formula	space group	system	theory	remark	formation energy [eV]
tetragonal AuAgIn$_{4}$	P4/mmm, no. 123	$\mathrm{v_{Au}}^{0}$, vs. pure elements, 24 atoms/cell	r2SCAN+SOC	doubtful: it includes the strain energy of another functional's geometry	1.33
triclinic PtBr$_{2}$I$_{2}$	P$\bar{1}$, no. 2	$\mathrm{I_{Br}}^{0}$ (site 1 of 2), vs. pure elements, 30 atoms/cell	BEEF-vdW	doubtful: it includes the strain energy of another functional's geometry	0.28
orthorhombic NaAlP$_{2}$S$_{6}$	Fdd2, no. 43	$\mathrm{v_{Al}}^{0}$, vs. pure elements, 40 atoms/cell	HSE06 hybrid DFT	doubtful: it includes the strain energy of another functional's geometry	6.22
monoclinic Li$_{3}$H$_{3}$N$_{2}$	Pm, no. 6	$\mathrm{v_{H}}^{0}$ (site 1 of 2), vs. pure elements, 32 atoms/cell	DFT-LDA	doubtful: it includes the strain energy of another functional's geometry	2.67
monoclinic Mg$_{3}$Zn$_{4}$O$_{7}$	C2, no. 5	$\mathrm{v_{O}}^{0}$ (site 2 of 4), vs. pure elements, 28 atoms/cell	r2SCAN meta-GGA	-	4.63
trigonal CsNa$_{2}$Bi	P$\bar{3}$m1, no. 164	$\mathrm{v_{Bi}}^{0}$, vs. pure elements, 32 atoms/cell	PBEsol+D3(BJ)	doubtful: it includes the strain energy of another functional's geometry	3.03
rhombohedral Ag$_{7}$In$_{6}$	R$\bar{3}$m, no. 166	$\mathrm{v_{Ag}}^{0}$ (6-fold site), supercell of 26 atoms, under silver-rich conditions	DFT (PBEsol)	-	0.65
rhombohedral HfSeH$_{2}$	R$\bar{3}$m, no. 166	$\mathrm{v_{H}}^{0}$ (10-fold site), vs. pure elements, 32 atoms/cell	r2SCAN+D3(BJ)	-	0.74
monoclinic ordered In$_{0.5}$Ga$_{0.5}$P$_{0.125}$Sb$_{0.875}$	Pm, no. 6	$\mathrm{v_{Sb}}^{0}$ (site 3 of 7), vs. pure elements, 32 atoms/cell	MS1	doubtful: it includes the strain energy of another functional's geometry	2.10
Mg3ZnSn2O8	Imm2	neutral Sn interstitial, 28-atom cell, from the pure elements	DFT-LDA	doubtful: it includes the strain energy of another functional's geometry	5.26
tetragonal Mg$_{3}$Pt$_{12}$Ag	P4/mmm, no. 123	$\mathrm{v_{Pt}}^{0}$ (site 2 of 5), vs. pure elements, 32 atoms/cell	OFR2	doubtful: it includes the strain energy of another functional's geometry	1.34
trigonal ordered GaSe$_{0.375}$S$_{0.625}$	P3m1, no. 156	$\mathrm{S_{Se}}^{0}$ (site 3 of 3), vs. pure elements, 48 atoms/cell	r2SCAN-L	doubtful: it includes the strain energy of another functional's geometry	-0.32
hexagonal Ta$_{3}$V$_{2}$N$_{5}$	P$\bar{6}$m2, no. 187	$\mathrm{Va_{Ta}}^{0}$ (site 1 of 2), vs. pure elements, 40 atoms/cell	rev-vdW-DF2	doubtful: it includes the strain energy of another functional's geometry	3.86
tetragonal Tl$_{5}$Se$_{2}$I	I4/mcm, no. 140	$\mathrm{v_{Se}}^{0}$, vs. pure elements, 32 atoms/cell	optB88-vdW	doubtful: it includes the strain energy of another functional's geometry	2.26
tetragonal Zr$_{4}$IrGa	I422, no. 97	$\mathrm{Zr_{Ir}}^{0}$, vs. pure elements, 24 atoms/cell	MS-PBEl	doubtful: it includes the strain energy of another functional's geometry	2.62
hexagonal YNiP	P6$_{3}$/mmc, no. 194	$\mathrm{C_{i}}^{0}$, vs. pure elements, 36 atoms/cell	HSE06 hybrid DFT	doubtful: it includes the strain energy of another functional's geometry	2.32
hexagonal YCu$_{3}$Al$_{2}$	P6/mmm, no. 191	$\mathrm{Y_{Al}}^{0}$, vs. pure elements, 54 atoms/cell	rVV10	doubtful: it includes the strain energy of another functional's geometry	2.04
monoclinic Ca$_{5}$In$_{2}$	C2/c, no. 15	$\mathrm{In_{i}}^{0}$, supercell of 28 atoms, under indium-rich conditions	PET-OMat-S (machine-learned potential)	-	-0.34
Hf3ZrTi2N6	P1	neutral N vacancy (next to 2 Hf, 2 Ti and 2 Zr), 36-atom cell, from the pure elements	HSE06 hybrid DFT	doubtful: it includes the strain energy of another functional's geometry	3.16
trigonal SrCu$_{2}$Se$_{2}$	P$\bar{3}$m1, no. 164	$\mathrm{v_{Cu}}^{0}$, vs. pure elements, 45 atoms/cell	DFT (PBEsol)	-	-0.06
triclinic K$_{2}$PbSSe	P$\bar{1}$, no. 2	$\mathrm{v_{Se}}^{0}$, vs. pure elements, 30 atoms/cell	r2SCAN meta-GGA	-	2.66
rhombohedral LiAg$_{2}$BiCl$_{6}$	R3, no. 146	$\mathrm{Bi_{Ag}}^{0}$ (site 2 of 2), vs. pure elements, 30 atoms/cell	mBEEF	doubtful: it includes the strain energy of another functional's geometry	1.24
orthorhombic Ga$_{3}$PAs$_{2}$	C222, no. 21	$\mathrm{v_{As}}^{0}$ (site 1 of 3), vs. pure elements, 24 atoms/cell	r2SCAN+D3(BJ)-ATM	-	3.62
tetragonal La$_{4}$Pt	I4/m, no. 87	$\mathrm{La_{i}}^{0}$, supercell of 25 atoms, under platinum-rich conditions	DFT (PBEsol)	-	1.12
trigonal Ag$_{5}$Cu$_{4}$	P$\bar{3}$m1, no. 164	$\mathrm{N_{i}}^{0}$, supercell of 36 atoms, under copper-rich conditions	DFT-LDA	doubtful: it includes the strain energy of another functional's geometry	0.23
rhombohedral Sc$_{2}$Ni$_{2}$BiSb	R3m, no. 160	$\mathrm{Ni_{Sc}}^{0}$ (10-fold site), vs. pure elements, 24 atoms/cell	PET-OMat-S (machine-learned potential)	-	3.05
tetragonal Ti$_{3}$Nb$_{2}$CN$_{4}$	I4mm, no. 107	$\mathrm{v_{N}}^{0}$ (site 2 of 4), vs. pure elements, 50 atoms/cell	DFT (PBEsol)	-	2.70
trigonal La$_{2}$RhPtP$_{2}$	P3m1, no. 156	$\mathrm{v_{Rh}}^{0}$, vs. pure elements, 54 atoms/cell	r2SCAN+SOC	doubtful: it includes the strain energy of another functional's geometry	0.98
tetragonal PdNi$_{2}$Ge$_{2}$Si	P4mm, no. 99	$\mathrm{v_{Ge}}^{0}$ (next to 4 Ni, 4 Pd and 1 Si), vs. pure elements, 24 atoms/cell	DFT (PBEsol)	-	0.17
Si4GeSn3	Pmm2	neutral Si vacancy (site 3 of 3), 32-atom cell, from the pure elements	r2SCAN meta-GGA	-	2.01
monoclinic TaOCl$_{2}$Br	C2/m, no. 12	$\mathrm{v_{Br}}^{0}$, vs. pure elements, 30 atoms/cell	rVV10	-	2.67
rhombohedral Mg$_{2}$NiCu$_{3}$	R$\bar{3}$m, no. 166	$\mathrm{v_{Mg}}^{0}$, vs. pure elements, 24 atoms/cell	DFT (PBEsol)	-	1.95